Calculated properties

Calculations on Na2SrMnP2O8 (space group P-3m1) with GGA-PBEsol yield a formation energy of -2.41 eV per atom.
With r²SCAN, we obtain for Cu2CoGaSe4 (space group I-42m) (remark: doubtful: it includes the strain energy of another functional's geometry) a formation energy of -0.42 eV per atom.
Calculations on ScTiRu6B (space group P42/mmc) with r²SCAN yield a formation energy of -0.30 eV per atom.
With GGA-PBEsol, we obtain for the cobalt platinum silicide CoPtSi (space group P6₃/mmc) a formation energy of -0.50 eV per atom.
Calculations on V₅Pd intermetallic (space group C2/m) with WC (remark: doubtful: it includes the strain energy of another functional's geometry) yield a formation energy of -0.13 eV per atom.
With PET-OMat-S (machine-learned potential), we obtain for Nb₅WMn₄ intermetallic (space group P4/mmm) a formation energy of -0.09 eV per atom.
With r²SCAN, we obtain for the europium gold zinc germanide EuAuZn₂Ge (space group I4mm) a formation energy of -0.57 eV per atom.
With WC, we obtain for Cs2SnCl4I2 (space group I4/mmm) (remark: doubtful: it includes the strain energy of another functional's geometry) a formation energy of -1.42 eV per atom.
Calculations on BeZn4S3Se2 (space group R3m) with r²SCAN yield a formation energy of -0.93 eV per atom.
Calculations on the calcium magnesium oxide CaMgO₄ (space group R3̄) (P-1 order with 50% unlike pairs) with HSE yield a formation energy of -1.84 eV per atom.
With MS0, we obtain for In4Al3N2Sb5 (space group R3m) (remark: doubtful: it includes the strain energy of another functional's geometry) a formation energy of 0.11 eV per atom.
Calculations on SnVPt2Se8 (space group P2/m) with DFT-LDA (remark: doubtful: it includes the strain energy of another functional's geometry) yield a formation energy of -0.39 eV per atom.
Calculations on Sn4C2TeSe (space group P-6m2) with rVV10 (remark: doubtful: it includes the strain energy of another functional's geometry) yield a formation energy of 0.62 eV per atom.
Calculations on the lead cadmium tin selenide PbCdSnSe₃ (space group P3m1) with DFT-LDA (remark: doubtful: it includes the strain energy of another functional's geometry) yield a formation energy of -0.46 eV per atom.
Calculations on YNi₄Ga₂Al intermetallic (space group R3̄m) with r²SCAN yield a formation energy of -0.53 eV per atom.
Calculations on CsH₃Cd₂S₂O₁₀ (space group C2/m) with AM05 yield a formation energy of -1.38 eV per atom.